cubic SnTe (001) (thickness t = 12.6 Å) was studied in PBEsol, where its nearest-neighbor distance averaged over all atoms equals 2.959 Å, its film thickness (nucleus to nucleus) equals 9.481 Å and its shortest nearest-neighbor distance equals 2.944 Å.
ZnSiP2 (11-20) (R3m, no. 160) (thickness t = 3.8 Å) was studied in PBEsol, where its nearest-neighbor distance averaged over all atoms equals 2.196 Å, its film thickness (nucleus to nucleus) equals 2.714 Å and its shortest nearest-neighbor distance equals 2.157 Å.